At the r2SCAN+rVV10 level, a Cl atom (bonded to Mo) of intact adsorbed MoCl5 on Mo(110) (clean surface) (θ = 0.89 nm⁻²) (remark: may be in another magnetic state; at best metastable, as a reacted form is lower) shows a Cl–Mo bond length of 2.39 angstrom and a height h above the top non-H atom of the adsorbate-free slab of 4.6 angstrom. According to PBEsol + dilute-defect thermodynamics, the point defect Nb_Si in NbSi₂ (space group P6₂22) (remark: not checked against measurements) has an apparent activation energy of defect formation at 300 °C in the perfectly stoichiometric compound of 3.36 eV, an E_f^eff (300 °C, 0.2 at.% excess Nb) of 0.00 eV and an E_f^eff (300 °C, 0.2 at.% excess Si) of 6.59 eV. According to DFT (r2SCAN), an In atom (bonded to 5 O; 3.84 Å from the defect) at an O vacancy (charge +2; the missing O was bonded to 2 In, 1 Ga and 1 Zn; nearest metals Zn at 2.1 Å, In at 2.5 Å, In at 2.5 Å, Ga at 2.7 Å and In at 3.5 Å) in amorphous In-Ga-Zn-O (In:Ga:Zn = 3:1:1) (remark: such values missed their lab check, which had only other elements; a learned potential made the glass; includes a lasting rearrangement of the glass) has a C_Q(¹¹⁵In) of 140 MHz and a quadrupolar asymmetry parameter η_Q of 0.11. At the optB88-vdW//r2SCAN+rVV10 level, the reaction Mo(PhEt)2 → Mo(PhEt)* + PhEt (Mo(PhEt)2 = bis(ethylbenzene)molybdenum) on hydroxylated m-ZrO₂(1̄11), bridging OH coverage 4.5 nm⁻² (1.33 nm² supercell) (remark: r2SCAN+rVV10 missed its lab check on barriers; a higher saddle may lie on the way; a lower path may exist) shows an activation energy from the adsorbed state of 1.67 eV and a transition-state energy relative to the separated reactants of 0.41 eV. At the harmonic transition-state theory on rev-vdW-DF2 level, the reaction CH3I* → CH3* + I* on W(110) (remark: this method missed its lab check on barriers) shows a lg(k_fwd/s⁻¹) at 200 °C of 10.4, a lg(k_fwd/s⁻¹) at 300 °C of 10.9, a lg(k_fwd/s⁻¹) at 400 °C of 11.2, a log10(k_rev/s⁻¹) at 300 °C, per site at unit coverages of -7.7 and a log10 of the reactive sticking probability at 300 °C of 0.0. At the rev-vdW-DF2//r2SCAN+rVV10 level, the reaction SiMe3(NEt2) → SiMe3* + NEt2* (SiMe3(NEt2) = (diethylamino)trimethylsilane) on amorphous HfO₂ with 6.7×10¹⁴ OH/cm² (1.19 nm² supercell) (remark: r2SCAN+rVV10 missed its lab check on barriers; one patch of a glass that a learned potential made) shows an activation energy from the adsorbed state of 1.71 eV and a transition-state energy relative to the separated reactants of 0.79 eV. At the rev-vdW-DF2 level, Al in place of one Si atom 0.6 Å below the Si-terminated C54-TiSi2(111) surface (axes a < b < c) (remark: this method missed its lab check on pure metals; the clean surface is partly reconstructed) shows a substitutional energy of Al at the Si site (μ_Al and μ_Si from the pure solids) of 0.35 eV and a seg. energy (ref. like site at depth 4.4 Å, negative favors this site) of 0.05 eV. According to RPBE on rescaled r2SCAN geometries, the point defect Hᵢ in AlTi₂N (space group P6₃/mmc) (lowest-energy site, H referenced to gas-phase H₂) (remark: not checked against measurements) has a solution energy E_sol excluding zero-point energy of 0.23 eV and an energy of solution corrected for zero-point vibrations using r2SCAN frequencies of 0.30 eV. At the hybrid DFT (HSE06) level, the point defect Taᵢ in tetragonal SnO (remark: an unsure finite-size correction; a lower state may be missing; a charge may not be stable; this method missed its lab check on levels) shows an E_ZPL (hole capture, initial charge +1) of 0.19 eV. At the B2GP-PLYP-D3(BJ)//ωB97X-D3(BJ) level, the gas-phase dissociative ionization e⁻ + Ni(CO)(PMe3) → Ni(CO) + PMe3⁺ + 2 e⁻ (remark: not checked against measurements) shows a thermochemical reaction threshold ΔE(0 K) of 9.87 eV. According to CCSD(T)//ωB97X-D3(BJ), the reaction FeOF₂(g) + e⁻ → FeF₂⁺(g) + O(g) + 2e⁻ (remark: not checked against measurements; some of this molecule's thresholds have a large triples correction) has a thermochemical reaction threshold ΔE(0 K) of 13.11 eV. According to one-shot HSE06 on r2SCAN+rVV10 orbitals and geometries, an isolated slab with 6 metal-atom layers built from bulk P42/nmc Hf₀.₅Zr₀.₅O₂ in the (110) orientation (indexed using lattice parameters 3.6, 3.6 and 5.2 Å, alternating planes of hafnium and zirconium, uptake of 2 HCl per 26 Å² cell on each face) (remark: not checked against measurements) has a polymorph energy of the bulk from which the slab was cut, measured from the monoclinic (P21/c) bulk of 125.9 meV per cation.